| Crystal | Space group | Case | Theory | Remark | Result | lab value |
|---|---|---|---|---|---|---|
| TiMoBr$_{2}$Cl$_{4}$ | P2/c | - | r2SCAN+U+rVV10 | - | calculated least direct gap 1.59 eV | - |
| Ta4SbAs3 | C2 | no spin | r2SCAN meta-GGA | - | formation energy -0.4 eV per atom | - |
| NaLi(HSO4)2 | P1 | - | HSE06 hybrid DFT | - | calculated least direct gap 7.80 eV | - |
| GdBiSc2O6 | P21/m | - | r2SCAN meta-GGA | - | volume 13 Å³ per atom | - |
| Cu$_{2}$Se | Cmcm | - | r2SCAN meta-GGA | - | magnetic moment 0.0 μB per atom | - |
| FeCl$_{2}$ | C2/m | - | r2SCAN+U | - | density 3.06 g/cm³; energy above competing phases -244 meV/atom | FeCl2 (lawrencite, R-3m): density = 3.212 g/cm³ (X-ray) |
| HfCoH$_{6}$ | C2/c | - | r2SCAN meta-GGA | - | largest atomic moment 0.65 μB; magnetisation 0.22 T; size of the spin polarisation at Fermi level 98 %; lead of parallel spins over the best other order 16 meV per magnetic atom | - |
| YAcO2Cl2 | Imma, No. 74 | - | HSE06 hybrid DFT | - | calculated band gap 6.3 eV | - |
| SrAuCl | P4/nmm | - | r2SCAN+rVV10 | - | formation energy -1.6 eV per atom | - |
| CaSc$_{2}$I$_{6}$ | P312 | - | r2SCAN+rVV10 | - | density 4.51 g/cm³; cohesive energy 3.60 eV/atom | - |
| LiLa$_{2}$Mg | Fm-3m | - | r2SCAN meta-GGA | - | volume 31 Å³ per atom | - |
| Ti6BiSb | R-3 | - | DFT (PBE) | - | bulk modulus 110 GPa | - |
| Ba(OH)Br | Pnma | - | r2SCAN meta-GGA | - | magnetic moment 0.0 μB per atom | - |
| Zr$_{7}$Mn$_{2}$Te$_{2}$ | Imm2 | - | r2SCAN meta-GGA | - | bulk modulus 96 GPa | - |
| Li$_{3}$MnCl$_{5}$ | P2/m | - | r2SCAN+U | the magnetic order is undecided | largest atomic moment 4.51 μB; magnetisation 0.32 T; lead of parallel spins over the best other order 0.0 meV per magnetic atom | - |
| NaFeZr2F11 | C2/m | - | r2SCAN meta-GGA | - | magnetic moment 0.0 μB per atom | - |
| TlCaBr$_{3}$ | Cmcm | - | HSEsol | - | magnetic moment 0.0 μB per atom | - |
| FeAlRh$_{2}$O$_{6}$ | P-6m2 | - | PBE+U | - | volume 11 Å³ per atom | - |
| RbSnSb | P6$_{3}$mc | - | DD-RSH-CAM with spin-orbit coupling | - | calculated band gap 0.7 eV | - |
| PbCdIn2Te4 | I222 | - | r2SCAN+rVV10 | - | magnetic moment 0.0 μB per atom | - |
| CsPb$_{2}$InO$_{6}$ | Cmcm | - | r2SCAN+rVV10 | - | magnetic moment 0.0 μB per atom | - |
| Mg$_{3}$Ag$_{4}$Sn | Im-3m | - | DFT (PBE) | - | formation energy -0.2 eV per atom | - |
| KNiO$_{2}$ | P4$_{1}$2$_{1}$2 | - | r2SCAN+U | - | magnetic moment 0.0 μB per atom | - |
| BaRhSi | P4/nmm | - | optB86b-vdW | - | exfoliation energy 38.0 meV/Å² | - |
| NaCo2Ge2 | I4/mmm, No. 139 | - | r2SCAN meta-GGA | - | formation energy -0.1 eV per atom | - |
| ScNiP | Pnma | - | DFT (PBE) | - | volume 14 Å³ per atom | - |
| W$_{3}$TeSe$_{5}$ | C2/m | - | r2SCAN+rVV10 | - | volume 22 Å³ per atom | - |
| Cs$_{4}$NiAg$_{2}$O$_{2}$ | P4$_{2}$/mmc | - | DFT (PBE) | - | magnetic moment 0.2 μB per atom | - |
| NbV2Si | Ama2 | - | r2SCAN meta-GGA | - | volume 14 Å³ per atom | - |
| LaAsO$_{3}$ | Pnma | - | r2SCAN+rVV10 | - | magnetic moment 0.0 μB per atom | - |
| PbMnSi$_{2}$O$_{6}$ | C2/c | - | r2SCAN+U | - | magnetic moment 0.0 μB per atom | - |
| Ir$_{2}$AsPS$_{2}$ | P2$_{1}$ | - | r2SCAN meta-GGA | - | magnetic moment 0.0 μB per atom | - |